First-principles data

With DFT-r2SCAN, we obtain for Ti6C5 (P3112) a mean surface energy of the equilibrium shape of 2.01 J/m², a share of the equilibrium shape on its main form of face of 99 %, a flatness of the equilibrium shape of 1, an elongation of the equilibrium shape of 1, a sphericity of the equilibrium shape of 0.81 and a formation energy of a 5 nm particle of -0.778 eV per atom.

Calculations on Zr6TaIn3C6Bi2 (P-3m1, No. 164) (face: (0 1 7)) with r²SCAN+rVV10 yield a mean surface energy of the equilibrium shape of 0.55 J/m², a share of the equilibrium shape on its main form of face of 71 %, a flatness of the equilibrium shape of 5.36, an elongation of the equilibrium shape of 1, a sphericity of the equilibrium shape of 0.57 and a formation energy of a 5 nm particle of -0.599 eV per atom.

With DFT-PBEsol, we obtain for β-InGaO3 a mean surface energy of the equilibrium shape of 0.81 J/m², a share of the equilibrium shape on its main form of face of 48 %, a flatness of the equilibrium shape of 1.91, an elongation of the equilibrium shape of 1.33, a sphericity of the equilibrium shape of 0.80 and a formation energy of a 5 nm particle of -1.688 eV per atom.

With DFT-PBEsol, we obtain for Hf6OsSb2 (P-62m, No. 189) a mean surface energy of the equilibrium shape of 1.72 J/m², a share of the equilibrium shape on its main form of face of 42 %, a flatness of the equilibrium shape of 1, an elongation of the equilibrium shape of 1.12, a sphericity of the equilibrium shape of 0.95 and a formation energy of a 5 nm particle of -0.226 eV per atom.

Calculations on Hf3Sn2C2 (P-3m1) with DFT-r2SCAN yield a mean surface energy of the equilibrium shape of 1.07 J/m², a share of the equilibrium shape on its main form of face of 56 %, a flatness of the equilibrium shape of 1.88, an elongation of the equilibrium shape of 1, a sphericity of the equilibrium shape of 0.79 and a formation energy of a 5 nm particle of -0.587 eV per atom.

Calculations on CsRu2As2 (I4/mmm) (face: (0 0 1)) with DFT-r2SCAN yield a mean surface energy of the equilibrium shape of 0.66 J/m², a share of the equilibrium shape on its main form of face of 55 %, a flatness of the equilibrium shape of 2.91, an elongation of the equilibrium shape of 1, a sphericity of the equilibrium shape of 0.78 and a formation energy of a 5 nm particle of -0.339 eV per atom.

Calculations on Ba2Gd3Bi3TeO13 (C2/m, No. 12) with DFT-r2SCAN (remark: with most of the surface rearranged) yield a mean surface energy of the equilibrium shape of 0.24 J/m², a share of the equilibrium shape on its main form of face of 51 %, a flatness of the equilibrium shape of 1.67, an elongation of the equilibrium shape of 2.35, a sphericity of the equilibrium shape of 0.73 and a formation energy of a 5 nm particle of -2.343 eV per atom.

With DFT-r2SCAN, we obtain for KNa2PO4 (I-42m, No. 121) a mean surface energy of the equilibrium shape of 0.49 J/m², a share of the equilibrium shape on its main form of face of 98 %, a flatness of the equilibrium shape of 1.11, an elongation of the equilibrium shape of 1, a sphericity of the equilibrium shape of 0.85 and a formation energy of a 5 nm particle of -2.321 eV per atom.

Calculations on Zr6Hg2C5 (R-3m, No. 166) with DFT-r2SCAN yield a mean surface energy of the equilibrium shape of 1.34 J/m², a share of the equilibrium shape on its main form of face of 60 %, a flatness of the equilibrium shape of 1.72, an elongation of the equilibrium shape of 1, a sphericity of the equilibrium shape of 0.81 and a formation energy of a 5 nm particle of -0.665 eV per atom.

With DFT-r2SCAN, we obtain for Gd2Bi4O9 (I4/m, No. 87) a mean surface energy of the equilibrium shape of 0.21 J/m², a share of the equilibrium shape on its main form of face of 77 %, a flatness of the equilibrium shape of 1, an elongation of the equilibrium shape of 4.04 and a formation energy of a 5 nm particle of -2.055 eV per atom.

Calculations on SrO2 (I4/mmm) with DFT-r2SCAN yield a mean surface energy of the equilibrium shape of 0.47 J/m², a share of the equilibrium shape on its main form of face of 51 %, a flatness of the equilibrium shape of 1.96, an elongation of the equilibrium shape of 1, a sphericity of the equilibrium shape of 0.76 and a formation energy of a 5 nm particle of -2.023 eV per atom.

With DFT-r2SCAN, we obtain for ScZrHgB3 (P-3m1, No. 164) a mean surface energy of the equilibrium shape of 1.32 J/m², a share of the equilibrium shape on its main form of face of 56 %, a flatness of the equilibrium shape of 2.77, an elongation of the equilibrium shape of 1, a sphericity of the equilibrium shape of 0.78 and a formation energy of a 5 nm particle of -0.652 eV per atom.